Simulation summary

crystal  symmetry  case  functional  remark  result
Ba2V3O9  P21  La substituting for Ba (10-fold site), 1 in 4  r2SCAN+rVV10  doubtful: it includes the strain energy of another functional's geometry  substitution energy E<sub>sub</sub> -1.64 eV
Al5Sb3Se3  Pmm2  -  r2SCAN  -  directional harmonic mean hole mass ⟨1/m<sub>h</sub>*⟩⁻¹ 0.285 m_e
Cd<sub>2</sub>CaCs<sub>2</sub>S<sub>4</sub>  C2/m  (010) facet, film 4.2 angstroms in thickness  HSE06  -  mean nearest-neighbour (NN) spacing 2.647 Å; vertical distance between the film's topmost and bottommost nuclei 2.360 Å; shortest interatomic distance 2.378 Å
SnGaAg<sub>2</sub>Sr  Imm2  -  PBEsol  -  calculated bandgap 0.00 eV
Ga<sub>6</sub>In<sub>2</sub>Se<sub>7</sub>S  -  substitutional iodine impurity at the selenium site (site 1 of 7) in a sheet, substituted fraction x = 1/14  HSE06  -  calculated largest energy gap near the Fermi level 1.802 eV; calculated E<sub>LUMO</sub> − E<sub>HOMO</sub> 0.000 eV
Fe<sub>6</sub>ZrP<sub>4</sub>  P-6m2  neutral iron vacancy (4-fold site), 33-atom cell, chemical potentials of the pure elements  r2SCAN  -  formation energy 0.82 eV
WSTe  -  substitutional bismuth impurity at the tellurium site in a sheet, substituted fraction x = 1/12  r2SCAN  doubtful  valence band maximum below the vacuum level 4.95 eV
ZnMgGe<sub>2</sub>P<sub>4</sub>  I-4  -  r2SCAN  -  G<sub>VRH</sub> 43.13 GPa; Young's modulus (Voigt–Reuss–Hill average) 109.2 GPa; C<sub>11</sub> 118.8 GPa; C<sub>12</sub> 55.87 GPa; C<sub>13</sub> 59.81 GPa; C<sub>33</sub> 113.2 GPa